First-principles data

r²SCAN + a Boltzmann size-effect model gives ε1-Cu3Ge (Pmmn, orthorhombic) (top-surface normal (111), J in the surface plane, J ⊥ [10-1], single crystal, p = 0, b > a setting) (remark: not checked against measurements; its bulk resistivity comes from a calculation that missed its lab check) a ρ(295 K) of a square wire, w = h = 5 nm of 26.2 μΩ-cm, a ρ(295 K) of a square wire, w = h = 10 nm of 16.8 μΩ-cm and a ρ(295 K) of a square wire, w = h = 20 nm of 12.0 μΩ-cm.
r²SCAN gives antipolar orthorhombic (Pbca) Hf0.5Zr0.5O2 with Mg on 3.12% of the cation sites and compensating vacancies on 1.56% of the O sites (clamped to the polar phase's (111) plane at -2% biaxial strain, in its own lowest orientation, one quasi-random Zr16Hf15MgO63 cell) (remark: not checked against measurements) a computed energy band gap (counting any defect levels) of 4.40 eV.
r²SCAN+rVV10 predicts that the band of the Mo-C stretch of C bonded to Mo and O (mixed with the skeletal bend at C bonded to Mo and O; the higher in wavenumber of 2 such; one mode per cell) at the reacting site after the step Mo(CO)6 → Mo(CO)5* + CO on low-cristobalite SiO2(101) (single-silanol coverage: 4.9 nm⁻²) (simulation cell of 1.6 nm²) (remark: the product may have lower forms) has an average interatomic distance in the bonds that stretch of 1.960 Å, a Cartesian interatomic force constant along the bond of 13.5 eV/Å² and an assigned motion's contribution to the vibrational band of 77 %.
r²SCAN+rVV10 predicts that the reaction Ga-O + H2 → Ga-H + H-O of one molecule with one Ga-O bond in amorphous InGaZnO4 (at one 1.89 Å bond picked for a low transition state, with the attacked Ga bonded to 5 O, and the leaving O to 2 Ga and 1 Zn at angles of 96° and 149° to the bond, with the molecule beside it, before it reacts) (remark: a learned potential made the glass; other bonds change too) has a Ga···O separation of the attacked centre and the leaving atom of 1.92 Å, a Ga–H attack distance (target atom to the attacking atom of the molecule) of 2.79 Å, an attacking hydrogen–transferred hydrogen separation of 0.77 Å and an O···H distance (leaving atom to transferred atom) of 1.87 Å.
BEEF-vdW on rescaled rev-vdW-DF2 geometries gives one silicon atom incorporated on the aluminum sublattice in the outermost plane of the aluminum-terminated (100) face of NiAl (remark: the same calculation in rev-vdW-DF2 missed its lab check on pure metals; the clean slab may be magnetic) an E_f(Si_Al) with respect to solid Si and Al of 0.32 eV.
ωB97M-V without VV10//ωB97X-D3(BJ) gives gaseous PH2(OMe) (name: methoxyphosphine) a μ of 1.79 D.
transition-state theory on optB88-vdW//r²SCAN+rVV10 predicts that the reaction SiH(NMe2)3 → Si(NMe2)3* + H* (SiH(NMe2)3 = tris(dimethylamino)silane) at a full inhibitor layer of (dimethylamino)trimethylsilane (bound by SiMe3(NMe2) → SiC5H14N* + ½ H2; 1.9 per nm²) on clean Ru(0001) (1.57 nm² supercell, gas pressure 10 Pa) (remark: not checked against measurements; from a constrained structure, not a true saddle; the inhibitors move aside, over an unknown barrier; the top may be a constrained point on the way into the layer; with estimated vibrations) has a log10 of the net rate per site in s⁻¹ at 150 °C, ignoring competing reactions of -1.3, a log10 of the net rate per site in s⁻¹ at 250 °C, ignoring competing reactions of -1.5 and a log10 of the net rate per site in s⁻¹ at 350 °C, ignoring competing reactions of -1.7.
detailed balance with unit sticking on rev-vdW-DF2 predicts that BCl3 adsorbed on W(110) (remark: this method missed its lab check on binding energies) has a log10 of the thermal desorption rate constant k_des in s⁻¹ at 200 °C of -5.0, a log10 of the thermal desorption rate constant k_des in s⁻¹ at 300 °C of -1.3 and a log10 of the thermal desorption rate constant k_des in s⁻¹ at 400 °C of 1.3.
ωB97M-V//r²SCAN+rVV10 gives the ligand transfer F* + SiHCl(CH3)2 → Cl* + SiHF(CH3)2, which hands Cl to a top Ga atom (originally bonded to 3 F and 2 O) on fluorinated β-Ga2O3(010), with 11.6 F per nm² (1.37 nm² cell) (remark: not checked against measurements; includes a rearrangement after desorption; the ligand ends on another atom; the surface is metastable, as it has a lower form) an energy to desorb the gaseous product of -0.12 eV.
RPBE//r²SCAN+rVV10 predicts that the removal of one surface atom as HfBr4(g) on pristine monoclinic HfO2(-111) slab after adding 10.7 HBr per nm² as adsorbate (cell area 1.31 nm²) (remark: not checked against measurements; a rebuilt layer, which a real surface needn't reach; an upper bound) has a ΔE_removal at the most favorable site found, with any ligands drawn from the surface of -0.14 eV.
rev-vdW-DF2 gives the band of the antisymmetric C-H stretch of CH3 bonded to C (6 modes per cell) at the reacting site after the step O-H* + Hf(NEtMe)4 → O-Hf(NEtMe)3* + HNEtMe on Si(100)-(2×1) with coadsorbed OH and H (one pair per dimer, all OH along one edge of the dimer row) (simulation cell of 1.2 nm²) (remark: not checked against measurements; the product may have lower forms) a per-cell infrared absorption intensity for light polarized normal to the surface of 55 km/mol.
HSE06-D3(BJ)//r²SCAN+rVV10 predicts that the reaction Al(NH3)* + 3 F* → Al vacancy + AlF3(NH3)(g) at a top Al atom (originally bonded to 3 F and 3 O) on fluorinated α-Al2O3(0001) with 10.2 F/nm² (1.37 nm² supercell with the surface rebuilt) (remark: not checked against measurements; a state may be metastable; the starting site has a lower form; the surface has many rebuilt forms, and lower ones may exist) has a desorption energy of the volatile etch product of 4.97 eV.